Computed values

Within rMGGAC, tetragonal AuRbC2 (space group P4_2/mmc, no. 131) is found to have a calculated band gap Eg of 2.54 eV. orthorhombic HgLi2GeS2Se2 (space group Fmm2, no. 42) was studied in DFT-PBEsol, where its calculated band gap Eg equals 1.11 eV.